DFT results

Crystal	Space group	System	Functional	Remark	Result
zinc blende aluminum phosphide	F-43m	point defect As_Al, charge +2, no free-carrier scattering, 1e20 defects/cm³	r²SCAN + T-matrix and Boltzmann transport	this method missed its lab check on dopants that give free carriers; the defect's scattering is probably a little low	⟨τph-def⁻¹⟩ at 1 THz 0.13 ns⁻¹; ⟨τph-def⁻¹⟩ at 1.5 THz 0.81 ns⁻¹; ⟨τph-def⁻¹⟩ at 2 THz 3.2 ns⁻¹; ⟨τph-def⁻¹⟩ at 3 THz 30 ns⁻¹; ⟨τph-def⁻¹⟩ at 4 THz 74 ns⁻¹; ⟨τph-def⁻¹⟩ at 6 THz 45 ns⁻¹
amorphous InGaZnO4 quenched at 270 K/ps	-	O atom (bonded to 3 In and 1 Ga; 3.36 Å from the defect) at an O vacancy (charge 0; the missing O was bonded to 2 In and 1 Ga; nearest metals Ga at 1.7 Å, In at 2.0 Å, In at 2.5 Å, Zn at 2.9 Å and In at 3.0 Å)	r2SCAN	such values missed their lab check; a learned potential made the glass	¹⁷O NMR quadrupolar coupling parameter C_Q 1.98 MHz; ηQ 0.72
reaction Ir(MeCp)(cod)* + O* → Ir(cod)* + cyclo[C(CH3)(O)CHCHCHCH]* on Ir(111)	-	cod: 1,5-cyclooctadiene	rev-vdW-DF2	this method missed its lab check; the path may rise further; only an estimate, as no saddle converged	reaction barrier referenced to the separately adsorbed reactants 0.48 eV
CoAl	Pm-3m	free-standing 0.8 nm thick (110) film, 4 atomic layers, with 8.9 O atoms/nm² adsorbed in an ordered layer on the top face	PBEsol	this method missed its lab check on elements' work functions	average work function of the top and bottom surfaces 5.38 eV
Zn and Ti co-doped wurtzite AlN (16.7% and 16.7% of cation sites, respectively)	-	(0001) film at 0% biaxial strain, one quasi-random Al32Zn8Ti8N48 cell, single domain	r²SCAN+rVV10	not checked against measurements	e33 1.61 C/m²; e31 -0.54 C/m²; e15 -0.24 C/m²; piezoelectric stress constant e31,f of a clamped thin film -1.21 C/m²
P_Rh at the Σ5 (310)[001] STGB of CsCl-type RhAl	-	one solute atom per 0.84 nm²	RPBE	not checked against measurements	free-surface minus interface segregation energy per solute atom (Rice-Wang, negative = embrittling), with the most stable site on either fracture surface -1.38 eV
Ag	Fm-3m	r2SCAN structure	r2SCAN	-	resistivity–mean free path product, constant-λ approximation 8.51 ×10⁻¹⁶ Ω m²
Langmuir–Hinshelwood step CH3OH* + O* → CH3O* + OH* on the (0001) surface of Ru precovered with 11.8 O per nm²	-	1.02 nm² cell	harmonic transition-state theory on r²SCAN+rVV10//rev-vdW-DF2	the same calculation in rev-vdW-DF2 missed its lab check on clean surfaces' barriers	log10 k_fwd (s⁻¹ per site, unit coverages) at 200 °C 7.5; log10 k_fwd (s⁻¹ per site, unit coverages) at 300 °C 8.4; log10 k_fwd (s⁻¹ per site, unit coverages) at 400 °C 9.0; common logarithm of the rate constant of the back reaction in s⁻¹ per site, at 300 °C and unit coverages 8.4
Al(CH3CH(CH2)CH3)Cp adsorbed on Al-terminated γ-TiAl(110)	-	-	rev-vdW-DF2	-	d_min(Al_ads-Al_surf) 2.72 angstrom; shortest Al-Ti distance (adsorbate Al, surface Ti) 2.73 angstrom; shortest C-Al distance (adsorbate C, surface Al) 2.40 angstrom; max. Al-C bond length (adsorbate) 2.25 angstrom; r_max(C–C), adsorbate-internal bonds 1.54 angstrom
4H-SiC(0001) with one Si–H bond at every outermost Si atom	-	band of the Hf-Cl stretch of Cl bonded to Hf (mixed with the motion of the slab's own bonds; 2 modes per cell) at the reacting site after the step Si-H* + HfCl4 → Si-HfCl3* + HCl, 1.0 nm² cell	rev-vdW-DF2	not checked against measurements; the product may have lower forms; less sure, as it couples to atoms that were held	integrated IR absorption intensity per cell, polarised along the surface normal 17 km/mol
gas-phase electron-impact dissociative ionization PtOF + e⁻ → O⁺ + PtF + 2e⁻	-	-	B2GP-PLYP-D3(BJ)//ωB97X-D3(BJ)	not checked against measurements; a ground state's spin is unsure	0 K thermochemical threshold energy 17.98 eV
a free-standing (-111) film of 2 cation layers cut from monoclinic (P21/c) HfO2	-	in-plane lattice relaxed, with areas as cut, bare	HSE06 on r²SCAN+rVV10 geometries	this method missed its lab check; the k-mesh can miss a band edge	ionisation energy from the bulk band edge (mean of both faces) 7.94 eV
gas-phase reaction W2O2Cl8 → 2 WOCl4	-	-	rev-vdW-DF2//PBE0-D3(BJ)	not checked against measurements	ΔH_diss at 298 K 29.0 kJ mol⁻¹
reaction Mo((CH3)3CN)2Cl2* + Zn(C2H5)* → Mo((CH3)3CN)2Cl* + Zn(C2H5)Cl* on Mo(110)	-	-	r²SCAN+rVV10//rev-vdW-DF2	the same calculation in rev-vdW-DF2 missed its lab check; the barrier may be far too high, as the path may not begin at the reactant's lowest pose; only an estimate, as no saddle converged; a reactant or product has no intact minimum	reaction barrier referenced to the separately adsorbed reactants 0.54 eV
C–Os pair (neutral atoms, isolated)	-	lowest electronic state found, classical scattering by the repulsive part of the potential, C striking Os at rest, by laboratory energy	scalar-relativistic r²SCAN	not checked against measurements	nuclear stopping cross section at 106 eV 30.3 eV Å²; nuclear stopping cross section at 319 eV 56.5 eV Å²; nuclear stopping cross section at 1063 eV 95.1 eV Å²; nuclear stopping cross section at 3189 eV 134 eV Å²
an O vacancy in amorphous In-Ga-Zn oxide (In:Ga:Zn = 2:1:3)	-	Fermi level at the conduction band minimum, against ½O2	HISS	a learned potential made the glass; not checked against measurements; some of its traps are shallow in r2SCAN, and may ionise in a larger cell	std. dev. of formation energy over sites, q = 0 0.42 eV
gas-phase reaction CoCp(CO) + Si(OH)2(OSiH3)2 → CoH(OSi(OH)(OSiH3)2)Cp(CO)	-	second reactant: a molecular model of a geminal silanol; surface modeled: silica	PW6B95-D3(BJ)//ωB97X-D3(BJ)	not checked against measurements	activation enthalpy at 298 K relative to the separated reactants on the singlet surface 86.8 kJ mol⁻¹
tetragonal diplatinum silicide	-	-	r2SCAN	not checked against measurements	ballistic conductance per unit area across the (001) plane 0.988 ×10¹⁵ S/m²; ballistic conductance per unit area across the (100) plane 0.499 ×10¹⁵ S/m²; ballistic conductance per unit area across the (110) plane 0.544 ×10¹⁵ S/m²; ballistic conductance per unit area across the (101) plane 0.699 ×10¹⁵ S/m²; ballistic conductance per unit area across the (111) plane 0.629 ×10¹⁵ S/m²; orientation-averaged ballistic conductance per unit area 0.693 ×10¹⁵ S/m²
amorphous In-Ga-Zn oxide (In:Ga:Zn = 1:1:4)	-	O atom (bonded to 1 In and 3 Zn at 1.94 to 2.13 Å), defect-free, quenched sample 4	LAK on r²SCAN geometries	such values missed their lab check; a learned potential made the glass	¹⁷O NMR quadrupolar coupling parameter C_Q -3.09 MHz
one excess K atom in hydrogenated a-SiCN at 21 at.% H	-	charge +1, Fermi level at mid-gap, mean over cells' lowest sites	DD-PBE0 on r²SCAN geometries	not checked against measurements; the glass is a bond-switching model; the guest binds to a flaw of the glass in some cells; the glass settled further in some cells	solution energy relative to an isolated K atom -1.74 eV
fcc Cu/fcc Ir (111) interface	-	mean of 3 small samples, listed from the bottom up, matched at 13:12 surface cells, strained by up to 1.7%, each crystal's close-packed rows turned from the last one's by 16°, with about 25% of the atoms exchanged at random between the two interfacial planes	r²SCAN + Landauer transport	this method missed its lab check on sharp joins of pure metals; the mixing is imposed, and needn't be stable	specific resistance (resistance × area) 0.673 fΩ m²
methylated a-SiO2 representing SiOCH, with surface densities of 2.8 nm⁻² for Si-CH3 and 1.4 nm⁻² for OH	-	reaction triazole → C2H2N3* + H* (by N-H scission, opening one of the surface's Si-O bonds; triazole = 1,2,4-triazole), 1.45 nm² cell	r²SCAN+rVV10	one patch of a glass that a learned potential made; the slab may have a lower form	partial charge of the reacting O atom at the transition state from Bader analysis -1.56 e; partial charge of the reacting Si atom at the transition state from Bader analysis 3.23 e; partial charge of the reacting H atom at the transition state from Bader analysis 0.60 e
gaseous HfCp(OH)3	-	-	PBE0-D3(BJ)	-	dipole moment 2.93 D; ε_HOMO -7.31 eV; theoretical ΔE_HOMO-LUMO 6.95 eV; ZPE 318.0 kJ mol⁻¹; S⦵(298 K) 472 J/(mol K); strongest infrared absorption peak, harmonic wavenumber 352 1/cm
anatase TiO2	I41/amd	Fe on Ti's site, charge +2, spin 2, about Cs symmetry, nucleus: O with 1 Fe at 1.84 Å and 2 Ti at 1.98 Å, 1.84 Å from the atom with the most spin	r²SCAN on HSE06 geometries	a lower, rearranged state exists; in a test radical the isotropic part was over 25% off the all-electron value	a_iso(¹⁷O) -3.26 MHz; ¹⁷O axial hyperfine parameter b with A∥ = a + 2b -4.79 MHz
H3O⁺-mediated Si–N hydrolysis in the SiN_x cluster model Si(NH2)3-NHSi(OH)3 in aqueous acid	-	3 further explicit waters, etchant at 1 mol/L, associative path	ωB97M-V/C-PCM//B3LYP-D4	this method missed its lab check; probably overstates the barrier, as another protonated group would leave first; ωB97M-V's Si-N barriers are far below those from measured etch rates	ΔG‡(25 °C, largest rise from reactants or any earlier minimum) 83.7 kJ mol⁻¹; log10 of the per-bond transition state theory rate in s⁻¹ at 25 °C in 1 M etchant -1.9
NH2/NH3-terminated AlN(0001), with NH2 on 3/4 and NH3 on 1/4 of the topmost Al atoms	-	tricarbonyl(cycloheptatriene)molybdenum adsorbed, 1.00 nm² cell	transition-state theory on HSE06-D3(BJ)//r²SCAN+rVV10	not checked against measurements; the polar slab has an unscreened field	Arrhenius activation energy for molecular desorption (250 °C) 0.63 eV; common logarithm of k_des in s⁻¹ for the molecularly adsorbed species leaving intact at 150 °C 10.2; common logarithm of k_des in s⁻¹ for the molecularly adsorbed species leaving intact at 250 °C 11.7; common logarithm of k_des in s⁻¹ for the molecularly adsorbed species leaving intact at 350 °C 12.6
cleavage of the Si–H bond in the SiGe cluster model Si(GeH3)(OH)2–H by HF in aqueous solution	-	3 further explicit waters, etchant at 1 mol/L, associative path	DLPNO-CCSD(T)/CBS//B3LYP-D4 plus ωB97M-V/SMD solvation	this method missed its lab check; the change with temperature is unreliable	log10 of the per-bond transition state theory rate in s⁻¹ at 80 °C in 1 M etchant 0.1
single Cu adatom on 2 ML pseudomorphic Ni/Cu(111)	-	-	transition-state theory on r²SCAN+rVV10 with PBEsol's prefactor	not checked against measurements; the added element's arrangement is assumed	Γ_hop per path in the easiest direction at 25 °C 8.8e+10 s⁻¹
O vacancy with one H inside, in amorphous InWO (cation ratio In:W = 14:1)	-	charge 0, with H bonded to In at 1.71 Å, In at 1.97 Å, and 2.33 Å from the nearest O	r2SCAN	a learned potential made the glass	QTAIM charge of H -0.40 e
2H-MoS2	P63/mmc	vacancy of Mo, net spin 0 μB at charge 0 and 1 μB at charge -1	DD-r²SCAN	the spin is unsure; may be a broken-symmetry spin state; such values missed their lab check	spectral width of the emission at T = 0 K (e⁻ capture, initial q = 0) 0.06 eV; PL band width W(0 K) for hole capture by the -1 state 0.05 eV
2×1-reconstructed Si0.5Ge0.5(100) surface, one Cl per dimer atom	-	etch step (*Ge)(*GeCl)(*Si)SiCl + Cl2(g) → (*Ge)(*Si)SiCl2 + *GeCl2 (Cl2 breaking the Si-Ge dimer bond), 1.22 nm² cell	r²SCAN+rVV10	one random arrangement of the alloy	r(Si–Cl) for the newly formed bond, product 2.09 angstrom; r(Ge–Cl) for the newly formed bond, product 2.25 angstrom
amorphous In-Ga oxide (In:Ga = 3:1)	-	O atom (bonded to 4 In at 2.11 to 2.34 Å), defect-free, quenched sample 3	HSE06 on r²SCAN geometries	such values missed their lab check; a learned potential made the glass	¹⁷O NMR quadrupolar coupling parameter C_Q 1.61 MHz